First-principles data

Formula & System & Theory & Distance between Mo and O [Å] \\
\hline
gaseous Mo(OH)⁺ & quintet, cation of: hydroxomolybdenum & ωB97X-D3(BJ) & 1.847 \\